Within r2SCAN meta-GGA, the In_i^{0} defect in InGa2P3 (indium gallium phosphide) in C2, No. 5 (36 atoms per supercell) is found to have a maximum host-atom displacement Δr_max of 2.627 angstrom.